First-principles data

Within HSE06+D3(BJ), SbSe2S3F (space group P1) (on the lattice of AsSe2S3F) (remark: doubtful: it relaxed to a cell whose proportions differ from the given one's by over 8%) is found to have a calculated band gap of 1.1 eV.

Within r2SCAN, Hf₃Sn (space group Pm3̄m, #221) is found to have a wavenumber of the lowest-lying optical phonon at the Brillouin zone centre (negative if imaginary) of 120.5 1/cm.